First-principles data

At the DFT (r2SCAN) level, Mn5Pt2Pd3 [P2/m] shows an electronic DOS in a window of about ±0.2 eV centered on the Fermi energy of 0.239 states/eV per atom, a spin polarization near the Fermi level of -2.12 % and a largest local spin magnetic moment μ_spin of 4.148 Bohr magnetons.

According to DFT (PBEsol), Al₂AgCo [P4/mmm] has an electronic DOS in a window of about ±0.2 eV centered on the Fermi energy of 0.346 states/eV per atom, a mean carrier speed at the Fermi energy of 6.424 10⁵ m/s, a spin polarization near the Fermi level of 6.04 %, an arithmetic mean of the Voigt and Reuss shear moduli of 61.08 GPa, an E_Hill of 159.5 GPa and an elastic stiffness coefficient c11 of 237.2 GPa.

According to DFT (LDA), a 2D sheet of SnTiSe₄ (biaxial strain ε∥ = +2.4%) (remark: doubtful) has an electronic DOS in a window of about ±0.2 eV centered on the Fermi energy of 0.225 states/eV per atom.

At the DFT (PBEsol) level, gamma′-Fe₄C (uniaxial [110] strain of +2.4%) shows an electronic DOS in a window of about ±0.2 eV centered on the Fermi energy of 1.013 states/eV per atom, a spin polarization near the Fermi level of -73.76 % and a largest local spin magnetic moment μ_spin of 2.974 Bohr magnetons.

At the PW91 level, niobium nitride [P6₃mc] shows an electronic DOS in a window of about ±0.2 eV centered on the Fermi energy of 0.306 states/eV per atom, a mean carrier speed at the Fermi energy of 3.147 10⁵ m/s and an energy relative to the rock-salt phase of 169.8 meV per atom.

According to DFT (PBE), ZrNiGeSi [Pmn21] has an electronic DOS in a window of about ±0.2 eV centered on the Fermi energy of 0.292 states/eV per atom.

According to DFT (PBE), AlAuMg [F4̄3m] (in the LuAuAl lattice) has an electronic DOS in a window of about ±0.2 eV centered on the Fermi energy of 0.446 states/eV per atom and a mean carrier speed at the Fermi energy of 9.504 10⁵ m/s.

At the optB88-vdW level, TaTi₃Si₄ [Pmmm] (uniaxial [001] strain of -2.4%) shows an electronic DOS in a window of about ±0.2 eV centered on the Fermi energy of 0.578 states/eV per atom.

According to rSCAN, a 2D sheet of niobium diselenide (uniaxial strain εyy = +1.2%, y in-plane and ⊥ shortest lattice vector) has an electronic DOS in a window of about ±0.2 eV centered on the Fermi energy of 0.861 states/eV per atom.

According to DFT (r2SCAN), nickel arsenide [P6₃/mmc] (in the MnAs lattice) has an electronic DOS in a window of about ±0.2 eV centered on the Fermi energy of 0.572 states/eV per atom, a mean carrier speed at the Fermi energy of 5.644 10⁵ m/s and a largest local spin magnetic moment μ_spin of 0.000 Bohr magnetons.

At the r2SCAN+rVV10 level, GaAuH₄ [Cmmm] shows an electronic DOS in a window of about ±0.2 eV centered on the Fermi energy of 0.008 states/eV per atom.

According to DFT (PBEsol), Sn₄CuAu₃ [C2/m] (-2% (001) biaxial strain) has an electronic DOS in a window of about ±0.2 eV centered on the Fermi energy of 0.335 states/eV per atom, an energy difference ΔE with respect to the unstrained lattice of 6.602 meV per atom and an average in-plane stress (σxx + σyy)/2 (tensile > 0) of -2.425 GPa.

According to DFT (PBE), Sn₃C₂Ge [I4̄m2] (uniaxial [110] strain of -1%) (remark: doubtful) has an electronic DOS in a window of about ±0.2 eV centered on the Fermi energy of 0.111 states/eV per atom.

At the DFT (PBE) level, Mn₂Cd₂SeTe₃ [P3m1] (uniaxial [11̄00] strain of +1%) shows an electronic DOS in a window of about ±0.2 eV centered on the Fermi energy of 0.301 states/eV per atom, a spin polarization near the Fermi level of -0.92 %, a largest local spin magnetic moment μ_spin of 4.249 Bohr magnetons, an energy difference ΔE with respect to the unstrained lattice of 0.266 meV per atom and a uniaxial tensile stress (negative in compression) of 0.334 GPa.

According to DFT (PBEsol), WAgO₃ [Pm3̄m] has an electronic DOS in a window of about ±0.2 eV centered on the Fermi energy of 0.228 states/eV per atom.

At the WC level, layered lithium nickel oxide ((0001) plane strained biaxially by +3.6%, remaining dimensions unchanged) shows an electronic DOS in a window of about ±0.2 eV centered on the Fermi energy of 0.564 states/eV per atom, a mean carrier speed at the Fermi energy of 1.544 10⁵ m/s, a spin polarization near the Fermi level of 99.93 % and a largest local spin magnetic moment μ_spin of 0.772 Bohr magnetons.